Computed values

Ca3Al2O6 (tricalcium aluminate) [#139] was studied in MACE-MPA-0+D3(BJ) (machine-learned potential) (remark: without LO-TO splitting), where its highest phonon wavenumber at q = 0 (without LO–TO splitting) equals 777 1/cm.